Q: What does DFT-r2SCAN give for the Al–Al complex (Al_Si–Al_Si) in low quartz (O₂Si) (q = -1, point group C1)?
A: The average distance between the defect Al atom and 3 neighboring O atoms is 1.714 Å and the total spin moment m_spin is 1 μB.

Task: estimate the ωB97M-V//ωB97X-D3(BJ) result for the gas-phase dissociation Ir(Me-amd)(CO)⁻ (rearranged) → Ir(Me-amd)⁻ (rearranged) + CO (Me-amd: N,N'-dimethylacetamidinato) (remark: not checked against measurements; far from the other functionals; includes a large, rough spin-orbit shift).
Answer: dissociation energy at 0 K 3.49 eV

Task: estimate the r2SCAN + Boltzmann transport with a constant mean free path result for HfBe2 in P6/mmm (r2SCAN structure) (remark: this method missed its lab check; the lattice has imaginary phonons at 295 K in one or more functionals).
Answer: ordinary Hall coefficient for B ∥ a and ωcτ ≪ 1 at 295 K (RH < 0 for electrons) 0.615 ×10⁻¹⁰ m³/C, low-field ordinary RH (295 K, H ∥ c) 3.04 ×10⁻¹⁰ m³/C and low-field ordinary Hall constant at 295 K, averaged over field directions (positive if hole-like) 1.43 ×10⁻¹⁰ m³/C

Q: What does harmonic transition-state theory on RPBE//rev-vdW-DF2 give for the reaction Ru(acac)2(CO)2* + O* → Ru(acac)(CO)2* + CH3C(O)2CHC(CH3)O* on Ru(0001) (acac: acetylacetonate) (remark: only an estimate, as no saddle converged)?
A: The log10 of the forward rate constant in s⁻¹ at 200 °C, per site at unit coverages is 5.0, the log10 of the forward rate constant in s⁻¹ at 300 °C, per site at unit coverages is 6.6, the log10 of the forward rate constant in s⁻¹ at 400 °C, per site at unit coverages is 7.6 and the log10 of the reverse rate constant in s⁻¹ at 300 °C, per site at unit coverages is 8.4.

Task: estimate the transition-state theory on rev-vdW-DF2//r2SCAN+rVV10 result for the reaction OH* + tBuCOOH → O2CtBu* + H2O (tBuCOOH = pivalic acid) on a-HfO₂ (6.7 OH/nm²) (1.19 nm² slab cell, gas phase at 10 Pa) (remark: not checked against measurements; an upper limit; one patch of a glass that a learned potential made; other bonds change too; with estimated vibrations).
Answer: −kB d ln k_des/d(1/T) of the gaseous product at 250 °C 0.98 eV and log10 of the desorption rate constant of the gaseous product in s⁻¹ at 250 °C 6.6

Q: What does transition-state theory on HSE06-D3(BJ)//r2SCAN+rVV10 give for MoOCl4 adsorbed on AlN(0001) with three NH₂ and one NH₃ per four surface Al atoms (A = 1.00 nm² per cell) (remark: not checked against measurements; an electron probably moves on adsorption; its electronic state is in doubt; the adsorbed molecule is an ion; the polar slab has an unscreened field)?
A: The Arrhenius Ea for molecular desorption at 250 °C is 0.63 eV, the log10 of the molecular desorption rate constant in s⁻¹ at 150 °C is 9.1, the log10 of the molecular desorption rate constant in s⁻¹ at 250 °C is 10.6, the log10 of the molecular desorption rate constant in s⁻¹ at 350 °C is 11.5 and the log10 of the molecular desorption rate constant in s⁻¹ at 450 °C is 12.2.

Q: What does r2SCAN with HSE06 band edges give for a P interstitial in InN (remark: a lower state may be missing; this method missed its lab check)?
A: The minimum stable charge state is 0.00 e.

Task: estimate the optB88-vdW//rev-vdW-DF2 result for BHCl₂(ads) on Ni(111) (remark: the same calculation in rev-vdW-DF2 missed its lab check).
Answer: adsorption energy E_ads (negative = bound) -1.43 eV and formation energy relative to HCl(g), BH₃(g) and H₂(g) -3.21 eV

Q: What does DFT-HSE06 give for Fe on Ga's site in InGaZnO4 in P2/m (with its cations ordered, in its lowest form at each charge) (remark: the supercell may bias an open shell's anisotropy; not checked against measurements)?
A: The lowest principal value of the defect elastic dipole, q = +1, Fermi energy at the valence-band maximum (expansion positive) is -0.5 eV, the P2 (principal elastic dipole components ordered P1 ≤ P2 ≤ P3, positive = expansive), q = +1, EF = E_VBM is 0.7 eV and the highest elastic dipole principal value for the defect with charge +1, Fermi level at the top of the valence band (expansion positive) is 1.6 eV.

Task: estimate the DFT-PBEsol result for perovskite SrTiO₃:La,Al (4 La_Sr + 4 Al_Ti per 8 f.u.) (one quasi-random cell, stress-free, space group Cc, pseudocubic axes a ≤ b ≤ c, single domain at 0 K and fixed strain) (remark: the same calculation in r2SCAN+rVV10 missed its lab check; omits the quantum motion that keeps real SrTiO3 non-polar).
Answer: min. principal dielectric constant (static) 42.1, intermediate principal value of the static permittivity tensor 44.3 and largest principal static dielectric constant 56.2

Q: What does DLPNO-CCSD(T)/CBS//B3LYP-D4 plus ωB97M-V/SMD solvation give for the aqueous cleavage of the Si-H bond of Si(SiH3)(CH3)(OH)-H (a cluster model of silicon with carbon) by water (neat H₂O, 3 added explicit H₂O, associative route other than the lowest-lying one located) (remark: this method missed its lab check)?
A: The Gibbs free energy barrier at 25 °C (largest rise from the reactants or any preceding minimum) is 134.5 kJ/mol.

Q: What does HSE06 on r2SCAN geometries give for an O atom (bonded to 1 In, 1 Ga and 1 Zn; 2.28 Å from the defect) at interstitial H (charge -1; as a hydroxyl; nearest metals Ga at 2.5 Å, Ga at 2.6 Å, In at 2.8 Å, Ga at 3.1 Å and Ga at 3.1 Å) in a-In–Ga–Zn–O with cation ratio In:Ga:Zn = 2:1:1 (remark: such values missed their lab check; a learned potential made the glass; it may ionize in a larger cell; metals trap two of the electrons, and in HSE06 such forms are almost never as stable as charge +1; includes a lasting rearrangement of the glass)?
A: The oxygen-17 quadrupolar coupling C_Q is 5.40 MHz.

Task: estimate the r2SCAN+rVV10 result for the reaction HfCl4 → HfCl3* + Cl* at a full inhibitor layer of 3-hexyne (bound by hexyne → C6H9* + H*; 2.6 per nm²), less one molecule per cell, on clean (001) surface of C54-type TiSi₂ (A = 1.57 nm² per cell) (remark: not checked against measurements; the slab has a lower form).
Answer: reaction energy to the adsorbed products, relative to the separated reactants -2.80 eV

Q: What does HISS + transition-state theory with a kT/h prefactor give for regular O site near the interface between amorphous InGaZnO₄ and amorphous SiO₂ on top of it, model 2 (2.1 Å into the amorphous InGaZnO4 from interface 2, total charge +1, reaction: O-H → H on another O, sought towards the channel's middle) (remark: one path at one site in one model; an end point may not be fully relaxed; the reactants have a lower arrangement; not checked against measurements)?
A: The log10 of the ZPE-corrected forward rate constant in s⁻¹ at 125 °C is 4.2 and the log10 of the ZPE-corrected forward rate constant in s⁻¹ at 400 °C is 8.0.

Q: What does ωB97M-V/SMD//B3LYP-D4 give for TS2 for cleavage of the Ti–O bond of the TiO₂ model cluster Ti(OH)₃-OTi(OH)₃ by HBr in water (3 further explicit waters, etchant at 1 mol/L, its parts already together, a path on which the metal first binds the new group; at this point: Ti-O breaks)?
A: The IAO partial charge of the central Ti is 1.31 e and the IAO charge q(O) of the leaving atom is -0.77 e.

Task: estimate the transition-state theory with Eckart tunneling on ωB97M-V//ωB97X-D3(BJ) result for the gas-phase reaction MoCl5 + SiH(OSiH3)3 → MoHCl4 + SiCl(OSiH3)3 (second reactant: a molecular model of a hydride; surface modeled: silica) (remark: not checked against measurements).
Answer: log10 of the per-collision reaction probability at 100 °C in the high-pressure limit -11.2, log10 of the per-collision reaction probability at 200 °C in the high-pressure limit -10.3, log10 of the per-collision reaction probability at 300 °C in the high-pressure limit -9.6 and log10 of the per-collision reaction probability at 400 °C in the high-pressure limit -9.2